r2SCAN gives a Cd-for-Ga substitution in tetragonal Ga₂ZnMgSr (I-4m2) (on 1 of 10 sublattice sites) a lattice constant a of 4.423 Å, a lattice constant c of 11.37 Å, a mean distance from the doped site to its 5 nearest neighbours of 2.778 Å and a change in volume per atom of 1.556 %.